Compound	System	Functional	Remark	Result
an O vacancy near the interface of Al2O3 on Al0.25Ga0.75N(0001)	3.1 Å into the amorphous Al2O3 from interface 1, the Ga face, (0001), of Al0.25Ga0.75N against Al2O3, at a site bonded to 3 Al	HISS	one site in one model; a metastable level in HSE06; the same calculation in HSE06 missed its lab check	energy of the +1/0 transition level relative to the valence-band edge of Al₀.₂₅Ga₀.₇₅N 3.24 eV
substitutional P at the Si dangling-bond site (three N neighbours) near the interface between Si₃N₄ and the polar faces of Al₀.₂₅Ga₀.₇₅N	depth 5.1 Å in a-Si₃N₄ from interface 2 with the N face (000-1) of Al₀.₂₅Ga₀.₇₅N	HSE	one site in one model; the defect moves or rebonds away from this site; this method missed its lab check	energy of the +2/0 transition level relative to the valence-band edge of Al₀.₂₅Ga₀.₇₅N 1.30 eV
O vacancy near the interface of SiO₂ deposited on the polar faces of Al₀.₂₅Ga₀.₇₅N	1.4 Å on the a-SiO₂ side of interface 1, Al₀.₂₅Ga₀.₇₅N(0001) metal face, at a site bonded to 1 Ga + 2 Si	r²SCAN	one site in one model; includes a wider rearrangement of the stack; not converged with the cell's size; the same calculation in HSE06 missed its lab check	energy of the +2/0 transition level relative to the valence-band edge of Al₀.₂₅Ga₀.₇₅N 2.18 eV; energy of the 0/-2 transition level relative to the valence-band edge of Al₀.₂₅Ga₀.₇₅N 2.71 eV